{"formula": "hydroxylated monoclinic HfO2(-111), with 2.3 terminal OH and 2.3 bridging OH per nm²", "case": "tetrakis(ethylmethylamido)hafnium adsorbed, 1.31 nm² cell", "xc": "r2SCAN+rVV10", "shortest adsorbate–surface N–Hf distance (N of the adsorbate, Hf of the surface) [Å]": 2.31, "shortest adsorbate–surface Hf–O distance (Hf of the adsorbate, O of the surface) [Å]": 2.39, "maximum fractional increase in the molecule's Hf-N bond length upon adsorption [%]": 11, "Bader net charge of the adsorbate [e]": 0.14}